Computed values

Formula	Symmetry	System	Theory	Remark	E_f [eV atom⁻¹]	expt.
Pb2MgCdSn2Se6	C2, monoclinic	-	PBEsol	doubtful: it relaxed to a cell whose proportions differ from the given one's by over 8%	-0.58	-
HfTiZr2Se2Te6	P1, triclinic	-	optB88-vdW	doubtful: it includes the strain energy of another functional's geometry	-1.06	-
BaSrMn2F12	R-3m, rhombohedral	-	PBEsol	-	-3.02	-
PbZn3SSe3	Pmm2	-	PET-OMAD-S (machine-learned potential)	-	-0.54	-
VIr3In2	P4/mmm, tetragonal	-	rMS-RPBEl	doubtful: it includes the strain energy of another functional's geometry	-0.20	-
Ta10Ge7	P-31m, trigonal	-	optB88-vdW	doubtful: it includes the strain energy of another functional's geometry	-0.16	-
RhCoRu2Ni2	Cm	-	PBEsol	doubtful: it relaxed to a cell whose proportions differ from the given one's by over 8%	0.12	-
Zn2SnGeS6	R3, rhombohedral	-	PBEsol+D3	doubtful: it includes the strain energy of another functional's geometry	-0.62	-
SrCa5Zn4	P4/mmm, tetragonal	-	r2SCAN+rVV10	doubtful: it includes the strain energy of another functional's geometry	-0.16	-
Sc3NiPtCu3	P-62c, hexagonal	-	PBEsol	-	-0.45	-
BaAg5Zn2	Immm, orthorhombic	-	WC	doubtful: it includes the strain energy of another functional's geometry	-0.07	-
Zr2Nb2Fe4AsP3	Pm, monoclinic	-	PET-OMat-S (machine-learned potential)	-	-0.88	-
Hf4RuRh3	I4/mmm, tetragonal	-	PBEsol	-	-0.80	-
Bi5SbSe3Te6	Cm	sheet, 1 layer	SCAN+rVV10	doubtful: it includes the strain energy of another functional's geometry	-0.14	-
ScHfZrAl3	Imm2, orthorhombic	-	r2SCAN+SOC	doubtful: it includes the strain energy of another functional's geometry	-0.45	-
scandium(III) selenide	Fddd, orthorhombic	-	LAK	doubtful: it includes the strain energy of another functional's geometry	-1.86	-
Bi3SbGa2Te9	Cm	sheet, 1 layer	r2SCAN	doubtful: it includes the strain energy of another functional's geometry	-0.20	-
SnGe3STe2Se	P1, triclinic	-	SG4	-	-0.20	-
Hf3S5Te	R3, rhombohedral	-	r2SCAN+D3(BJ)	-	-1.73	-
barium metasilicate	R-3m, rhombohedral	-	SevenNet-l3i5+D3(BJ) (machine-learned potential)	-	-2.83	BaSiO3 (P212121): formation enthalpy = -1623.6 kJ/mol (298 K)
In2Bi3Sb	P-6m2, hexagonal	-	PET-OMat-S (machine-learned potential)	-	0.09	-
Ba2SrFeO6	I4/m, tetragonal	-	r2SCAN	doubtful	-2.31	-
Pb2CdHgSn4Se8	P2/m	-	LAK	doubtful: it includes the strain energy of another functional's geometry	-0.37	-
TiNbGe	P4/nmm, tetragonal	-	vdW-DF3-opt2	doubtful: it includes the strain energy of another functional's geometry	-0.53	-